DFT results

## ReRhCoSi (space group F-43m)
HSE06 results
net magnetic moment μ: 1.2 μ_B/atom